First-principles data

With DFT (r2SCAN), we obtain for TiHf2VO8 [C222] (-2% biaxial strain in the (100) plane) a V/N of 12 Å^3/atom.

Calculations on MgMn₇S₄Se₄ [P3m1, trigonal] with DFT (r2SCAN) (remark: not the ground state) yield a V/N of 24 Å^3/atom.